We ran PBEsol on Ta<sub>Lu</sub> in C-type Lu<sub>2</sub>Si<sub>2</sub>O<sub>7</sub> (1 in 6) and found that its substitutional energy is 5.78 eV.
When La substituting for Cd in Cd2Zn3O5 (space group Imm2) (1 in 6) is calculated with r2SCAN+D4, the substitutional energy is -4.55 eV.
We ran HSE06 on Ag<sub>Pd</sub> (next to 4 Au and 8 Pd) in Pd<sub>5</sub>Au<sub>2</sub>Cu (space group I4/mmm, No. 139) (1 in 20) and found that its substitutional energy is -0.07 eV.
We ran PBEsol on N<sub>C</sub> (site 2 of 3) in GeSi<sub>5</sub>C<sub>5</sub>Sn (space group P3, No. 143) (1 in 30) and found that its substitutional energy is 0.06 eV.
We ran PBEsol on Be substituting for Ni in B2 NiAl (space group Pm-3m) (1 in 16) (remark: doubtful) and found that its substitutional energy is 1.47 eV.
We ran MACE-MPA-0+D3(BJ) (machine-learned potential) on Sn substituting for Te (site 3 of 3) in monoclinic GaTe (space group C2/m) (1 in 18) and found that its substitutional energy is 1.28 eV.
When Ti<sub>Ga</sub> in chalcopyrite AgGaSe<sub>2</sub> (space group I-42d, No. 122) (1 in 8) is calculated with LDA (remark: doubtful: it includes the strain energy of another functional's geometry), the substitutional energy is -0.42 eV.
When Mg<sub>Bi</sub> in Au<sub>6</sub>GeBi<sub>2</sub> (space group P-3, No. 147) (1 in 6) is calculated with PBEsol, the substitutional energy is -1.00 eV.
We ran PBEsol on Fe<sub>Co</sub> in Cu<sub>2</sub>CoSiO<sub>5</sub> (space group C2/m, No. 12) (1 in 4) (remark: doubtful) and found that its substitutional energy is -0.85 eV.
When Bi<sub>Sb</sub> (site 4 of 6) in In<sub>5</sub>GaSb<sub>6</sub> (space group Cm, No. 8) (1 in 18) is calculated with LDA (remark: doubtful: it includes the strain energy of another functional's geometry), the substitutional energy is 0.33 eV.
When Br<sub>S</sub> (site 2 of 3) in Ba<sub>2</sub>Sn<sub>3</sub>S<sub>8</sub> (space group C2/m, No. 12) (1 in 16) is calculated with r2SCAN, the substitutional energy is -0.23 eV.
When Ge<sub>As</sub> in YFe<sub>4</sub>As<sub>2</sub> (space group P4<sub>2</sub>/mnm, No. 136) (1 in 8) is calculated with PBEsol, the substitutional energy is 0.37 eV.
We ran PBEsol+D3(BJ) on Bi substituting for S in SrLa2S2F4 (space group I4/mmm) (1 in 8) (remark: doubtful: it includes the strain energy of another functional's geometry) and found that its substitutional energy is 5.31 eV.
We ran r2SCAN on Si<sub>Be</sub> in zincblende BeSe (1 in 27) and found that its substitutional energy is 4.48 eV.
When Ti<sub>V</sub> in a sheet of V<sub>2</sub>CdBr<sub>6</sub> (1 in 10) is calculated with vdW-DF-cx (remark: doubtful: it includes the strain energy of another functional's geometry), the substitutional energy is -0.54 eV.
We ran r2SCAN on F substituting for O (next to 2 Y) in BaY2O4 (space group Cmcm) (1 in 16) and found that its substitutional energy is 0.27 eV.
We ran optB88-vdW on Sb substituting for Rh in L12 TaRh3 (space group Pm-3m) (1 in 24) (remark: doubtful: it includes the strain energy of another functional's geometry) and found that its substitutional energy is 1.12 eV.
We ran HSE06 on Fe<sub>Cr</sub> in VCr<sub>4</sub>Al (space group F-43m, No. 216) (1 in 16) and found that its substitutional energy is 0.34 eV.
When Mn<sub>Pt</sub> in PtAuCuIn (space group I-4m2, No. 119) (1 in 8) is calculated with PBEsol, the substitutional energy is 1.19 eV.
When Pb substituting for Ge in Ba2GeSe4 (space group P21/m) (1 in 4) is calculated with HSE06 (remark: doubtful: it includes the strain energy of another functional's geometry), the substitutional energy is 1.23 eV.
When Al substituting for Zn in BeZnS2 (space group Pna21) (1 in 8) is calculated with r2SCAN+D3(BJ), the substitutional energy is 1.89 eV.
When Be<sub>Bi</sub> (6-fold site) in triclinic BiNbO<sub>4</sub> (1 in 4) is calculated with r2SCAN (remark: doubtful: it includes the strain energy of another functional's geometry), the substitutional energy is -0.50 eV.
When Ni<sub>Fe</sub> in CaFeSbO<sub>5</sub> (space group C2/c, No. 15) (1 in 4) is calculated with optB88-vdW (remark: doubtful: it includes the strain energy of another functional's geometry), the substitutional energy is 2.08 eV.
When S<sub>O</sub> (next to 1 Nb) in Mg<sub>3</sub>Nb<sub>2</sub>O<sub>8</sub> (space group C2/m, No. 12) (1 in 16) is calculated with PBEsol, the substitutional energy is 3.50 eV.
We ran PET-MAD-S 1.6 (machine-learned potential) on Au<sub>Mo</sub> in Mo<sub>2</sub>GaC MAX phase (space group P6<sub>3</sub>/mmc, No. 194) (1 in 16) and found that its substitutional energy is 1.43 eV.
When Bi<sub>As</sub> in YZrAs (space group P4/nmm, No. 129) (1 in 8) is calculated with PBEsol, the substitutional energy is 1.48 eV.
When Fe<sub>Al</sub> (4-fold site) in Hf<sub>2</sub>Zr<sub>2</sub>Al<sub>2</sub>C<sub>5</sub> (space group Cm, No. 8) (1 in 6) is calculated with r2SCAN, the substitutional energy is 2.25 eV.
When Mg<sub>Ti</sub> in L12 TiPt<sub>3</sub> (1 in 8) is calculated with r2SCAN+SOC (remark: doubtful), the substitutional energy is 0.15 eV.
We ran r2SCAN+D3(BJ) on N<sub>P</sub> (site 4 of 4) in In<sub>3</sub>Al<sub>3</sub>P<sub>4</sub>As<sub>2</sub> (space group P3m1, No. 156) (1 in 12) (remark: doubtful: it includes the strain energy of another functional's geometry) and found that its substitutional energy is 0.33 eV.
We ran HSE06 on Sc<sub>Ga</sub> in α-AgGaO<sub>2</sub> (space group R-3m, No. 166) (1 in 7) and found that its substitutional energy is -4.12 eV.
We ran MACE-MPA-0 (machine-learned potential) on Cl<sub>Se</sub> in Sc<sub>5</sub>Se<sub>4</sub>S (space group I4/m, No. 87) (1 in 12) and found that its substitutional energy is 0.84 eV.
We ran r2SCAN-L on Bi<sub>Hf</sub> (5-fold site) in Hf<sub>3</sub>S<sub>4</sub>Te<sub>2</sub> (space group C2/m, No. 12) (1 in 9) (remark: doubtful: it includes the strain energy of another functional's geometry) and found that its substitutional energy is 4.00 eV.